Calculated properties

Crystal & Space group & System & Functional & Remark & Result \\
\hline
indium gallium zinc oxide & P2/m, No. 10 & iron substituting for gallium (Fe$_\text{Ga}$), Ga and Zn ordered in rows, charge +1, spin 2, about Cs symmetry, nucleus: Zn with 4 O at 1.97 to 2.00 Å, 3.33 Å from the atom with the most spin, mean of 2 alike & PBEsol on HSE06 geometries & the isotropic part lacks core polarization & ⁶⁷Zn Fermi contact parameter a 2.40 MHz; b(⁶⁷Zn) (hyperfine convention A∥ = a + 2b) 0.45 MHz \\
Cu_5 cluster on α-cristobalite SiO$_{2}$(101) (4.9 Si-H/nm²) & - & - & r²SCAN+rVV10 & this method missed its lab check; reactions weren't searched for, so a lower one may exist & energy of a surface-bond-breaking form relative to the ground-state intact form -0.45 eV \\